HSE06 on r2SCAN geometries gives an O atom (bonded to 4 In; 3.15 Å from the defect) (the lower in coupling of 2 such) at an O vacancy (charge 0; the missing O was bonded to 3 In and 1 Zn; nearest metals In at 2.1 Å, Zn at 2.1 Å, In at 2.1 Å, In at 2.4 Å and In at 3.8 Å) in amorphous InZnO_x (In/Zn = 5/1) (remark: such values missed their lab check; a learned potential made the glass; it may ionize in a larger cell) a ¹⁷O quadrupole coupling constant (C_Q) of -2.55 MHz.

DFT (r2SCAN) predicts that an O atom (bonded to 2 In and 2 Ga; 3.11 Å from the defect) at an O vacancy (charge 0; the missing O was bonded to 2 Ga and 1 Zn; nearest metals Ga at 1.6 Å, Ga at 1.7 Å, Zn at 2.7 Å, Ga at 3.4 Å and Zn at 3.5 Å) in amorphous indium gallium zinc oxide with an atomic ratio of In:Ga:Zn = 2:3:1 (remark: such values missed their lab check; a learned potential made the glass) has a ¹⁷O quadrupole coupling constant (C_Q) of 3.71 MHz and an EFG asymmetry parameter η of 0.67.

LAK on r2SCAN geometries predicts that an O atom (bonded to 3 In and 1 Zn at 1.96 to 2.50 Å) in amorphous InGaZnO4 (cooled at 3 K/ps) (defect-free, quenched sample 6) (remark: such values missed their lab check; a learned potential made the glass) has a ¹⁷O quadrupole coupling constant (C_Q) of -2.41 MHz.

DFT (r2SCAN) predicts that an O atom (bonded to 2 Ga; 2.91 Å from the defect) at an O vacancy holding one H (charge -1; as H on metal; the missing O was bonded to 1 In and 2 Ga; nearest metals Ga at 1.4 Å, Ga at 1.6 Å, In at 2.4 Å, Ga at 2.8 Å and Ga at 3.4 Å) in amorphous InGaO_x (In/Ga = 1/5) (remark: such values missed their lab check; a learned potential made the glass; metals trap two of the electrons, and in HSE06 such forms are almost never as stable as charge +1) has a ¹⁷O quadrupole coupling constant (C_Q) of 4.08 MHz and an EFG asymmetry parameter η of 0.79.